K2SeBr6 in Fm-3m, +2% uniaxial strain along [110] by LDA (remark: doubtful) → effective mass of electrons 0.26 m_0
trigonal gallium aluminum arsenide (Ga5AlAs6) in No. 156, under biaxial strain of -1.2% in the (0001) plane by PBEsol → effective mass of electrons 0.04 m_0